Calculated properties

| crystal | case | theory | remark | result |
|---|---|---|---|---|
| hcp Ru (11-23)[1-100] symmetrical tilt grain boundary containing Ta | substituting for Ru, 1.21 solute atoms per nm² | r²SCAN + Landauer transport | this method missed its lab check on pure metals' clean boundaries; may not be converged | added area-specific resistance vs. the undoped boundary 0.006 fΩ m²; AR 0.655 fΩ m²; ⟨R⟩, average electron reflection probability 53.3 %; Landauer conductance per unit area 0.8136 ×10¹⁵ S/m² |
| Σ3 (112)[1-10] symmetric tilt grain boundary of CsCl-structured RuAl with substitutional Mo on Ru sites | 2.29 solute atoms per nm² | r²SCAN + Landauer transport | this method missed its lab check on pure metals' clean boundaries; may not be converged | added area-specific resistance vs. the undoped boundary 0.322 fΩ m²; AR 0.977 fΩ m²; ⟨R⟩, average electron reflection probability 57.2 %; Landauer conductance per unit area 0.5853 ×10¹⁵ S/m² |
| Σ11 (113) symmetric tilt grain boundary about the [1-10] axis in fluorite CoSi2, with Ru substituting for Co | 2.13 solute atoms per nm² | r²SCAN + Landauer transport | this method missed its lab check on pure metals' clean boundaries; may not be converged | added area-specific resistance vs. the undoped boundary -0.36 fΩ m²; AR 1.63 fΩ m²; ⟨R⟩, average electron reflection probability 56.6 %; Landauer conductance per unit area 0.3482 ×10¹⁵ S/m² |
| Cl at the Σ9 (111)/(-1-15)[1-10] asymmetric tilt grain boundary in fcc Cu | substituting for Cu, 3.01 solute atoms per nm² | PBEsol + Landauer transport | the same calculation in r2SCAN missed its lab check on pure metals' clean boundaries; a lower structure may exist; the solute changed the boundary's structure; may not be converged | added area-specific resistance vs. the undoped boundary 0.307 fΩ m²; AR 0.451 fΩ m²; ⟨R⟩ for electrons impinging from the (111) grain 33.0 %; ⟨R⟩ for electrons impinging from the (-1-15) grain 34.2 %; Landauer conductance per unit area 0.7454 ×10¹⁵ S/m² |
| W at the Σ13 (431)[-111] symmetric tilt grain boundary in bcc Mo | substituting for Mo, 3.95 solute atoms per nm² | r²SCAN + Landauer transport | this method missed its lab check on pure metals' clean boundaries; the solute hardly binds there; the solute's site lies off the boundary plane; may not be converged | added area-specific resistance vs. the undoped boundary 0.011 fΩ m²; AR 0.821 fΩ m²; ⟨R⟩, average electron reflection probability 49.3 %; Landauer conductance per unit area 0.5999 ×10¹⁵ S/m² |
| Ti substituting for Al at the Σ3 (112)[1-10] symmetric tilt grain boundary in CsCl-type NiAl | 4.98 solute atoms per nm² | PBEsol + Landauer transport | the same calculation in r2SCAN missed its lab check on pure metals' clean boundaries; may not be converged | added area-specific resistance vs. the undoped boundary 0.505 fΩ m²; AR 0.786 fΩ m²; ⟨R⟩, average electron reflection probability 45.2 %; Landauer conductance per unit area 0.5756 ×10¹⁵ S/m² |
| interstitial O at the asymmetric 35.4° grain boundary (1 -4 1)/(-11 -4 5) (Σ27) in fcc Rh | site ranked 18 of 146 from the most stable by a learned potential, 1.09 solute atoms per nm² | r²SCAN + Landauer transport | this method missed its lab check on pure metals' clean boundaries | added area-specific resistance vs. the undoped boundary 0.016 fΩ m²; AR 0.461 fΩ m²; ⟨R⟩ for electrons impinging from the (1 -4 1) grain 52.2 %; ⟨R⟩ for electrons impinging from the (-11 -4 5) grain 51.8 %; Landauer conductance per unit area 1.129 ×10¹⁵ S/m² |
| fluorine impurity at the Σ5 (310)[001] symmetric tilt boundary in fcc iridium | substituting for Ir, 1.07 solute atoms per nm² | LAK + Landauer transport | the same calculation in r2SCAN missed its lab check on pure metals' clean boundaries; may not be converged | added area-specific resistance vs. the undoped boundary 0.012 fΩ m²; AR 0.832 fΩ m²; ⟨R⟩, average electron reflection probability 62.6 %; Landauer conductance per unit area 0.7526 ×10¹⁵ S/m² |
| H at the asymmetric 82° grain boundary (-1 3 -2)/(-1 0 1) in C54 TiSi2 | lowest arrangement found, 4.97 solute atoms per nm², with a the shortest axis and c the longest | r²SCAN + Landauer transport | this method missed its lab check on pure metals' clean boundaries | added area-specific resistance vs. the undoped boundary 0.1 fΩ m²; AR 2.11 fΩ m²; ⟨R⟩ for electrons impinging from the (-1 3 -2) grain 56.8 %; ⟨R⟩ for electrons impinging from the (-1 0 1) grain 57.8 %; Landauer conductance per unit area 0.2721 ×10¹⁵ S/m² |
| N-containing (111) twin boundary of NiSi (structure type MnP, N in interstitial positions) | 2.63 solute atoms per nm² | PBEsol + Landauer transport | the same calculation in r2SCAN missed its lab check on pure metals' clean boundaries; the functionals differ widely on the added resistance; may not be converged | added area-specific resistance vs. the undoped boundary -0.070 fΩ m²; AR 1.40 fΩ m²; ⟨R⟩, average electron reflection probability 46.5 %; Landauer conductance per unit area 0.3319 ×10¹⁵ S/m² |
| Si substituting for Al at the (211) twin boundary in θ-CuAl2 | 2.71 solute atoms per nm² | r²SCAN + Landauer transport | this method missed its lab check on pure metals' clean boundaries; may include another fault beside the boundary; may not be converged | added area-specific resistance vs. the undoped boundary 0.049 fΩ m²; AR 0.963 fΩ m²; ⟨R⟩, average electron reflection probability 47.8 %; Landauer conductance per unit area 0.4963 ×10¹⁵ S/m² |